Calculated properties

monoclinic HfO2, S_{O} center, O site type: 3 × Hf at mean 2.08 Å, spin polarization 0 μB at q = +8 and 1 μB at q = +7
functional: HSE06
remark: it has rearranged away from the named sites; the same atoms are lower as another defect; one charge is never the lowest (negative U); an unsure charge correction; such energies were too low in their lab check
vertical emission energy if radiative (electron capture at charge +8): 1.70 eV